Simulation summary

We ran r2SCAN on monoclinic ZnGeAsP in #9 and found that its electronic permittivity by r2SCAN is 11.81. When tetragonal BeZnGe2As4 in #121 is calculated with r2SCAN, the shear modulus is 51 GPa and the Young's modulus is 124 GPa. When KFeSiO4 in Pna21 is calculated with r2SCAN+U+rVV10, the net moment is 0.0 μB per atom. When orthorhombic Rb20Ge5O4 in #23 is calculated with r2SCAN, the density is 2.01 g/cm³, the energy above competing phases is 46 meV/atom, the cohesive energy is 2.15 eV/atom and the states at Fermi level is 0.37 per eV per atom. When tetragonal Cs8ZnIn10 in #126 is calculated with r2SCAN, the energy of formation is -0.3 eV per atom. We ran r2SCAN on anti-La2O3-type trimagnesium dinitride and found that its shear modulus is 49 GPa and its Young's modulus is 130 GPa. We ran r2SCAN+U on MoO2 in I4/m and found that its energy of formation is -1.8 eV per atom. When MoO2 (P21/c) is measured, the formation enthalpy is -588.9 kJ/mol (298 K). We ran r2SCAN+rVV10 on cubic KHg in #221 and found that its least plasma energy over polarisations is 5.31 eV, its ratio of the second-greatest to the greatest of the three principal plasma energies is 1, its share of sunlight that a flat surface absorbs is 23 % and its transmittance of daylight through a film 10 nm thick is 91 %. When cubic Zr3Sn in #221 is calculated with r2SCAN, the logarithmic mean energy of the phonons that couple in r2SCAN is 9.6 meV, the London penetration depth without defects in r2SCAN is 69 nm, the coherence length without defects in r2SCAN is 35 nm, the spread of the superconducting gap over the Fermi surface in r2SCAN is 64 % and the product of λ and the phonons' mean square energy in r2SCAN is 161 meV². When tetragonal Pb4HfTi3O12 in #107 is calculated with HSE06, the energy of formation is -2.4 eV per atom. We ran r2SCAN on Pt3AlO6 in R3m and found that its net moment is 0.0 μB per atom. When cubic W2MoTc(3 1 1) in #225 is calculated with PBEsol, the work function is 4.2 eV. We ran BSE on r2SCAN on triclinic CaP3NOF18 in #1 (element: O) and found that its depth of the O K edge's first peak under the conduction band by the Bethe-Salpeter equation is 8.8 eV and its linear dichroism of the O K edge is 15.63 Mb. When orthorhombic Al3Ge in #51 is calculated with r2SCAN, the spin polarisation of the current, negative for the minority spin is 0.00 %, the lowest plasma frequency of any direction is 4.48 eV, the highest plasma frequency of any direction is 7.65 eV, the resistivity times mean free path is 11.1 10⁻¹⁶ Ω m², the resistivity times mean free path, along the best axis is 8.8 10⁻¹⁶ Ω m² and the resistivity times mean free path, along the worst axis is 21.2 10⁻¹⁶ Ω m². We ran r2SCAN on orthorhombic YMoN2(1 0 1) in #62 and found that its surface energy is 2.0 J/m². We ran r2SCAN+rVV10 on triclinic NaLiV2Mo2O12 in #2 and found that its net moment is 0.0 μB per atom. When trigonal HfSeS in #156 is calculated with r2SCAN+D4, the density is 6.61 g/cm³ and the energy above competing phases is 2 meV/atom. We ran r2SCAN on rhombohedral CaTaN2 in #166 and found that its width of the clear window above the lowest plasmon is 0.00 eV, its width of the hyperbolic range of photon energy is 0.47 eV, its chroma C* is 2, its lightness L* is 57, its redness a* is 2 and its yellowness b* is 0.0. We ran r2SCAN, at 0 K, by one route on Sr2Bi2ZnTi3O12 in C2 and found that its spontaneous polarisation is 80.6 μC/cm². When tetragonal ZnAuPS4 in #82 is calculated with TASK, the calculated band gap is 2.5 eV. We ran a thermal average over PBEsol's bands (fitted to HSE06's) on VBO4 in I41/amd (carriers: holes) and found that its holes' conductivity mass on HSE06's bands is 1.917 mₑ. When orthorhombic Rb2CdZn2GeTe6 in #19 is calculated with r2SCAN, the energy of formation is -0.6 eV per atom. When hexagonal HfAu2 in #180 is calculated with r2SCAN, the net moment is 0.0 μB per atom. We ran r2SCAN on triclinic YAc3Be4O10(0 0 1) in #1 and found that its surface energy is 1.2 J/m².